Simulation summary

With r²SCAN, we obtain for zirconium nickel nitride (Zr4Ni2N) in Fd-3m, No. 227 a density of states within about 0.4 eV of the Fermi energy of 0.828 states/eV per atom. Calculations on magnesium cadmium calcium oxide (MgCdCaO3) in C2/m, No. 12 with r²SCAN yield a ΔE_f of -2.35 eV per atom. Calculations on the (010) surface of MoMn in Cmmm (10.6 Å film) with GGA-PBEsol (remark: doubtful) yield a mean NN distance of 2.526 Å, a distance between the top and bottom atomic planes of the slab of 8.493 Å and a min. internuclear distance of 2.493 Å. With GGA-PBE, we obtain for ZrTiSe3S in Amm2, No. 38 a density of states within about 0.4 eV of the Fermi energy of 0.244 states/eV per atom. Calculations on the intermetallic NbW(001) surface in P2_1/m, No. 11 (d_slab = 10.6 Å) with GGA-PBE yield an electron work function of 3.67 eV. With GGA-PBEsol, we obtain for O-site B in niobium oxide (NbO) in Pm-3m, No. 221 (on 1 of 12 sublattice sites) an a-axis length of 4.215 Å, an average of the 4 shortest interatomic distances from the doping site of 2.122 Å and a per-atom volume change ΔV/V_0 of 1.727 %. Calculations on a neutral missing B atom in lanthanum cobalt boride (LaCo2B2) in I4/mmm, No. 139 (25-atom supercell, referenced to the pure elements) with GGA-PBEsol yield a formation energy E_f of 2.46 eV. With GGA-PBE, we obtain for the CdZnNF(11-20) surface in P3m1, No. 156 (d_slab = 8.5 Å) a CBM depth below vacuum of 4.60 eV. Calculations on the MoSiC2(10-10) surface in P6_3mc, No. 186 (d_slab = 10.7 Å) with GGA-PBEsol yield an E_surf of 1.78 J m⁻². Calculations on Pd4SeS7 in R3 with r²SCAN yield a cell volume per atom of 17.7 A^3/atom. With GGA-PBE, we obtain for magnesium cadmium sulfide (MgCdS2) in P4/mmm, No. 123 a calculated band gap of 0.20 eV. Calculations on C-type Y2O3 with GGA-PBE yield a ΔE_f of -3.59 eV per atom. In experiments on Y2O3 (Ia-3), the formation enthalpy is -1907 kJ/mol (298 K).